DFT results

ordered Ta$_{0.25}$Nb$_{0.75}$As$_{0.25}$P$_{0.75}$ (#8), neutral As$_{Nb}$ center (site 1 of 6), cell size N$_{atoms}$ = 32 by HSE06 => electronic DOS in a window of about ±0.4 eV centered on the Fermi energy 0.253 states/eV per atom
ordered W$_{0.5}$Mo$_{0.5}$S$_{1.5}$Se$_{0.5}$ (#31), two-dimensional (2D) nanosheet, 3L by r2SCAN+D3(BJ) => harmonic average of the effective mass of holes over crystal directions 0.971 mₑ